Computed values

RPBE on r²SCAN geometries predicts that the recoil ejection of Si(CH3) from the surface of α-cristobalite SiO2(101) with 4.9 Si-CH3 per nm² (whole Si(CH$_{3}$) group kicked along the outward surface normal, 3 Si–O bonds to the surface, group's Si atom 2.42 Å below the topmost atom, 1.63 nm² cell, 0 K) (remark: not checked against measurements) has an unrelaxed binding energy of Si(CH$_{3}$) (cost of removal as a neutral unit, all atoms fixed) of 14.79 eV.
r²SCAN+rVV10 on r²SCAN geometries gives the recoil ejection of HfF2 from the surface of fluorinated monoclinic HfO2(001), with 7.6 bridging F per nm² (kick along the outward normal to the group HfF2 as a whole with ligands that it shared with its neighbours, which has 4 Hf-O and 2 F-Hf bonds to the surface and whose Hf lies 1.13 Å below the highest atom, 1.06 nm² cell at 0 K) (remark: not checked against measurements) an unrelaxed binding energy of HfF$_{2}$ (cost of removal as a neutral unit, all atoms fixed) of 18.12 eV.